{"formula": "film of largely disordered Al3Ti on Al2O3, interfacial oxygen 7 nm⁻²", "xc": "DFT (r2SCAN)", "remark": "a learned potential made the glass; this method failed its lab check", "metal gate effective work function [eV]": 3.675}
{"formula": "ScNi2(111) grown on MnPt(110)", "xc": "r²SCAN+rVV10", "ideal work of separation (W_sep) [J/m²]": 3.78, "closest atomic contact across the interface [angstrom]": 2.39, "ΔΦ (ScNi2 relative to MnPt) [eV]": 0.25}
{"formula": "CaSi on Si(111)", "xc": "r²SCAN with HSE06 band edges", "remark": "this method failed its lab check", "Ec − EF at the interface [eV]": 0.68, "EF − Ev at the interface [eV]": 0.44}
{"formula": "interface between Zn(0001) and Nb2O5(100) (B-type pentoxide structure)", "xc": "r²SCAN+rVV10", "remark": "this method failed a lab check: a work of adhesion's change between two substrates", "separation work [J/m²]": 0.52, "work of adhesion (limited to the metal's work of cohesion) [J/m²]": 0.52, "contact angle (CA) [°]": 96}
{"formula": "Sb(0001)/trigonal La2O3(0001) interface", "xc": "r²SCAN+rVV10 with HSE06 band edges", "remark": "this method failed a lab check: a barrier's change between two metals on one substrate", "Ec − EF at the interface [eV]": 3.23, "EF − Ev at the interface [eV]": 2.04}
{"formula": "Ba3P4(010)/Ge(110) heterostructure", "xc": "r²SCAN+rVV10 with HSE06 band edges", "valence-band offset (Ba3P4 minus Ge) [eV]": -0.39, "conduction-band offset (Ba3P4 minus Ge) [eV]": 0.01}
{"formula": "interface between Sn(100) and B-terminated HfB2(0001) (aluminium diboride structure)", "xc": "r²SCAN+rVV10", "separation work [J/m²]": 2.23, "contact angle (CA) [°]": 0, "metal–substrate distance [angstrom]": 2.31}
{"formula": "Fm-3m LiH(100) on F-43m LuNiSb(100)", "xc": "r²SCAN+rVV10 with HSE06 band edges", "valence-band offset (LiH minus LuNiSb) [eV]": -2.78, "conduction-band offset (LiH minus LuNiSb) [eV]": 0.84}
{"formula": "In/GaSb(110) interface", "xc": "DFT (r2SCAN)", "interfacial energy σ [J/m²]": 0.21}
{"formula": "Ge channel with a Ta0.6Zn0.4O1.63N0.18 dielectric", "xc": "r²SCAN with hybrid band edges", "remark": "a learned potential made the glass; this method failed its lab check", "electron tunneling barrier [eV]": 1.821, "hole tunneling barrier [eV]": 2.585}
{"formula": "film of Ir3Sc on HfO2", "xc": "DFT (r2SCAN)", "remark": "a learned potential made the glass", "work function of the metal surface exposed by separating the interface [eV]": 3.279, "unrelaxed work of separation [J/m²]": 3.608}
{"formula": "CaCd2As2(0001)/WS2(0001) heterostructure", "xc": "r²SCAN+rVV10 with HSE06 band edges", "valence-band offset (CaCd2As2 minus WS2) [eV]": 1.04, "conduction-band offset (CaCd2As2 minus WS2) [eV]": 0.44}
{"formula": "Ba0.5Sr0.5HfO3/YLuO3 interface, coherently strained to (001)-oriented Ba0.5Sr0.5HfO3", "xc": "a dielectric-dependent hybrid+SOC", "remark": "this method failed a lab check: barrier for electrons", "conduction-band offset (YLuO3 minus Ba0.5Sr0.5HfO3) [eV]": 0.913}
{"formula": "hexagonal MoS2(0001) grown on AlSb(111)B", "xc": "r²SCAN+rVV10", "ideal work of separation (W_sep) [J/m²]": 0.35, "closest atomic contact across the interface [angstrom]": 2.42, "interface dipole potential [eV]": 0.25}
{"formula": "P63/m Ba4Ta2O9(10-10) on F-43m CdS(110)", "xc": "r²SCAN+rVV10 with HSE06 band edges", "valence-band offset (Ba4Ta2O9 minus CdS) [eV]": 0.20, "conduction-band offset (Ba4Ta2O9 minus CdS) [eV]": 3.69}
{"formula": "Cu(111)–ML PtS2 interface", "xc": "r²SCAN+rVV10 with HSE06 band edges", "remark": "this method failed a lab check: a barrier's change between two contacts, against spectra", "Ec − EF at the interface [eV]": 1.013, "EF − Ev at the interface [eV]": 1.637}
{"formula": "interface between Au(001) and CeO2(111) (fluorite structure)", "xc": "r²SCAN+rVV10", "remark": "this method failed a lab check: a work of adhesion's change between two substrates", "separation work [J/m²]": 0.86, "work of adhesion (limited to the metal's work of cohesion) [J/m²]": 0.86, "contact angle (CA) [°]": 112}
{"formula": "NbB(010) grown on KDyS2(10-14)", "xc": "r²SCAN+rVV10", "closest atomic contact across the interface [angstrom]": 2.51, "interface dipole potential [eV]": 1.31}
{"formula": "KTaO3/LaGaO3 on KTaO3(001)", "xc": "a dielectric-dependent hybrid+SOC", "remark": "this method failed a lab check: barrier for electrons", "conduction-band offset (LaGaO3 minus KTaO3) [eV]": 1.746}
{"formula": "ErGa3 on Ge(001)", "xc": "r²SCAN with HSE06 band edges", "remark": "this method failed its lab check; 4f levels left out", "Ec − EF at the interface [eV]": 0.26, "EF − Ev at the interface [eV]": 0.40}
{"formula": "Zr2Cu/AlGaN2(10-10) interface", "xc": "DFT (r2SCAN)", "interfacial energy σ [J/m²]": -1.78}
{"formula": "Ag(111) grown on BiGaO3(100)", "xc": "r²SCAN+rVV10", "remark": "this method failed a lab check: work of separation", "ideal work of separation (W_sep) [J/m²]": 0.75}
{"formula": "amorphous Ti0.6B0.4O1.8 on GaN", "xc": "dielectric-dependent PBE0", "remark": "a learned potential made the glass", "computed band-gap energy of the gate insulator [eV]": 5.638}
{"formula": "AlB2-type YSi2(11-20)/MgTe2O5(010) interface", "xc": "r²SCAN+rVV10 with HSE06 band edges", "remark": "this method failed a lab check: a barrier's change between two metals on one substrate", "Ec − EF at the interface [eV]": 0.87, "EF − Ev at the interface [eV]": 2.40}
{"formula": "film of crystalline CuRu on HfO2, interfacial oxygen 4.5 nm⁻²", "xc": "r²SCAN with HSE06 band edges", "remark": "a learned potential made the glass; doubtful", "EF − Ev at the interface [eV]": 2.639}
{"formula": "NbRh3(111)/ZnPdF6(01-12) interface", "xc": "r²SCAN+rVV10 with HSE06 band edges", "remark": "this method failed a lab check: a barrier's change between two metals on one substrate", "Ec − EF at the interface [eV]": 0.52, "EF − Ev at the interface [eV]": 3.38}
{"formula": "O as an interstitial at the interface of Y3Si5(0001) on Si(111)", "case": "1.3×10¹⁴ per cm²", "xc": "hybrid DFT (HSE06)", "remark": "another sort of site lies lower; an idealized interface; the same calculation in r2SCAN failed its lab check", "n-type SBH [eV]": 0.32, "hole Schottky barrier height [eV]": 0.83}
{"formula": "P63/mmc Mg(0001) on Fd-3m ZrW2(111)", "xc": "r²SCAN+rVV10", "ideal work of separation (W_sep) [J/m²]": 3.68, "closest atomic contact across the interface [angstrom]": 2.92, "ΔΦ (Mg relative to ZrW2) [eV]": -1.22}
{"formula": "HgCdO2(100)/BAs(110) heterostructure", "xc": "r²SCAN+rVV10 with HSE06 band edges", "valence-band offset (HgCdO2 minus BAs) [eV]": -1.14, "conduction-band offset (HgCdO2 minus BAs) [eV]": -1.04}
{"formula": "Pnma Co2Si(100) on P63mc CdSe(11-20)", "xc": "r²SCAN+rVV10", "remark": "this method failed a lab check: work of separation", "ideal work of separation (W_sep) [J/m²]": 1.90}
{"formula": "Pa-3 PdAs2(111) on P63/mmc WSe2(0001)", "xc": "r²SCAN+rVV10", "closest atomic contact across the interface [angstrom]": 2.51, "interface dipole potential [eV]": 0.60}
{"formula": "AgCuS(100) grown on BaCu2O2(112)", "xc": "r²SCAN+rVV10", "ideal work of separation (W_sep) [J/m²]": 1.25, "closest atomic contact across the interface [angstrom]": 1.81, "interface dipole potential [eV]": 1.02}